Computed values

Calculations on Cu2ZnSi (space group R-3m) with r²SCAN yield an interband part of Im ε(ω) at a photon energy of 0.5 eV of 81, an interband part of Im ε(ω) at a photon energy of 0.75 eV of 76, an interband part of Im ε(ω) at a photon energy of 1 eV of 57, an interband part of Im ε(ω) at a photon energy of 1.25 eV of 35, an interband part of Im ε(ω) at a photon energy of 1.5 eV of 44 and an interband part of Im ε(ω) at a photon energy of 2 eV of 27.